Calculated properties

- SbSe₂ in C2/m, +2% biaxial strain in the (001) plane, other dimensions held: r²SCAN+D3(BJ) theoretical smallest direct gap 0.961 eV